Calculated properties

compound  system  functional  remark  result
(111) face of bare rhodium  ordered monolayer of the amine C4H11N (R-NH2 → RNH2*, R = butyl), 5.36 molecules per square nanometre, with 1 in the computational cell  BEEF-vdW on rev-vdW-DF2 geometries  not checked against measurements  grafting energy per molecule from the vapour onto the ungrafted surface (favourable when negative) -0.78 eV; work function of the surface without the monolayer 5.36 eV
adsorbate-free RuAl(110)  ordered monolayer of the alkyne C10H18 (R-C≡CH → RCC* + ½ H2, R = octyl), 3.99 molecules per square nanometre, with 1 in the computational cell  rev-vdW-DF2  not checked against measurements; r2SCAN+rVV10's magnetism here may be an artefact  grafting energy per molecule from the vapour onto the ungrafted surface (favourable when negative) -2.87 eV; areal reaction energy ΔE/A (uncoated surface and gas as reference, ΔE < 0 favorable) -11.5 eV/nm²; work function of the surface without the monolayer 4.96 eV
adsorbate-free TiN(100)  ordered monolayer of the alcohol C8H18O (R-OH → RO* + ½ H2, R = octyl), 3.2 molecules per square nanometre, with 2 in the computational cell  optB88-vdW on rev-vdW-DF2 geometries  not checked against measurements  grafting energy per molecule from the vapour onto the ungrafted surface (favourable when negative) -2.19 eV
bare α-Al2O3(0001) slab  ordered monolayer of the carboxylic acid C7H5F9O2 (R-COOH → RCOO* + H*, R = 1H,1H,2H,2H-perfluorohexyl, H* on a surface anion), 3.41 molecules per square nanometre, with 2 in the computational cell  optB88-vdW on rev-vdW-DF2 geometries  not checked against measurements  grafting energy per molecule from the vapour onto the ungrafted surface (favourable when negative) -3.16 eV
adsorbate-free AlN(10-10)  ordered monolayer of the phosphonic acid C6H6F9O3P (R-PO(OH)2 → RPO3H* + H*, R = 1H,1H,2H,2H-perfluorohexyl, H* on a surface anion), 2.16 molecules per square nanometre, with 1 in the computational cell  rev-vdW-DF2  not checked against measurements; protons moved, so the layer isn't quite the equation's product  grafting energy per molecule from the vapour onto the ungrafted surface (favourable when negative) -7.00 eV; areal reaction energy ΔE/A (uncoated surface and gas as reference, ΔE < 0 favorable) -15.1 eV/nm²
bare Ni(111)  ordered monolayer of the thiol C12H23F3S (R-SH → RS* + ½ H2, R = 12,12,12-trifluorododecyl), 4.81 molecules per nm², 1 per cell  optB88-vdW on rev-vdW-DF2 geometries  not checked against measurements  grafting energy per molecule from the vapour onto the ungrafted surface (favourable when negative) -3.03 eV
bare rutile SnO2(110)  ordered monolayer of the phosphonic acid C6H2F5O3P (R-PO(OH)2 → RPO3H* + H*, R = pentafluorophenyl, H* on a surface anion), 1.86 molecules per nm², 2 per cell  BEEF-vdW on rev-vdW-DF2 geometries  not checked against measurements; sensitive to the slab's thickness; protons moved, so the layer isn't quite the equation's product  grafting energy per molecule from the vapour onto the ungrafted surface (favourable when negative) -3.46 eV
(111) face of bare silver  ordered monolayer of the thiol C11H25NS (R-SH → RS* + ½ H2, R = 11-aminoundecyl), 5.56 molecules per square nanometre, with 2 in the computational cell  BEEF-vdW on rev-vdW-DF2 geometries  not checked against measurements; without the metal adatoms that real thiolates bind  grafting energy per molecule from the vapour onto the ungrafted surface (favourable when negative) -1.04 eV
pristine (110) surface of rutile TiO2  ordered monolayer of the carboxylic acid C12H22O2 (R-COOH → RCOO* + H*, R = undec-10-enyl, H* on a surface anion), 3.49 molecules per square nanometre, with 2 in the computational cell  optB88-vdW on rev-vdW-DF2 geometries  not checked against measurements; sensitive to the slab's thickness; protons moved, so the layer isn't quite the equation's product  grafting energy per molecule from the vapour onto the ungrafted surface (favourable when negative) -2.86 eV
(0001) face of bare cobalt  ordered monolayer of the phosphonic acid C18H39O3P (R-PO(OH)2 → RPO3H* + ½ H2, R = octadecyl), 3.17 molecules per square nanometre, with 1 in the computational cell  r2SCAN+rVV10 on rev-vdW-DF2 geometries  not checked against measurements  grafting energy per molecule from the vapour onto the ungrafted surface (favourable when negative) -3.25 eV; work function of the surface without the monolayer 5.12 eV
adsorbate-free GaN(10-10)  ordered monolayer of the phosphonic acid C6H2F5O3P (R-PO(OH)2 → RPO3H* + H*, R = pentafluorophenyl, H* on a surface anion), 2.43 molecules per square nanometre, with 2 in the computational cell  r2SCAN+rVV10 on rev-vdW-DF2 geometries  not checked against measurements; protons moved, so the layer isn't quite the equation's product  grafting energy per molecule from the vapour onto the ungrafted surface (favourable when negative) -5.90 eV
(110) face of bare copper  ordered monolayer of the phosphonic acid C8H19O3P (R-PO(OH)2 → RPO3H* + ½ H2, R = octyl), 4.46 molecules per square nanometre, with 2 in the computational cell  BEEF-vdW on rev-vdW-DF2 geometries  not checked against measurements; a thicker slab binds a little more weakly  grafting energy per molecule from the vapour onto the ungrafted surface (favourable when negative) -1.88 eV
adsorbate-free NiAl(110)  ordered monolayer of the amine C6H7N (R-NH2 → RNH2*, R = phenyl), 3.46 molecules per square nanometre, with 2 in the computational cell  rev-vdW-DF2  not checked against measurements  grafting energy per molecule from the vapour onto the ungrafted surface (favourable when negative) -0.98 eV; areal reaction energy ΔE/A (uncoated surface and gas as reference, ΔE < 0 favorable) -3.4 eV/nm²; work function of the surface without the monolayer 4.91 eV
(110) face of bare tantalum  ordered monolayer of the carboxylic acid C7H5F9O2 (R-COOH → RCOO* + ½ H2, R = 1H,1H,2H,2H-perfluorohexyl), 3.72 molecules per square nanometre, with 2 in the computational cell  optB88-vdW on rev-vdW-DF2 geometries  not checked against measurements; a carboxylate has bent over, and binds through its carbon too  grafting energy per molecule from the vapour onto the ungrafted surface (favourable when negative) -4.14 eV
(111) face of bare platinum  ordered monolayer of the sulfonic acid C10H5F17O3S (R-SO3H → RSO3* + ½ H2, R = 1H,1H,2H,2H-perfluorodecyl), 3 molecules per square nanometre, with 1 in the computational cell  rev-vdW-DF2  not checked against measurements  grafting energy per molecule from the vapour onto the ungrafted surface (favourable when negative) -1.03 eV; areal reaction energy ΔE/A (uncoated surface and gas as reference, ΔE < 0 favorable) -3.1 eV/nm²; work function of the surface without the monolayer 5.98 eV
bare Al(111)  ordered monolayer of the phosphonic acid C12H27O3P (R-PO(OH)2 → RPO3H* + ½ H2, R = dodecyl), 3.63 molecules per nm², 1 per cell  BEEF-vdW on rev-vdW-DF2 geometries  not checked against measurements; a thicker slab binds a little more weakly  grafting energy per molecule from the vapour onto the ungrafted surface (favourable when negative) -2.98 eV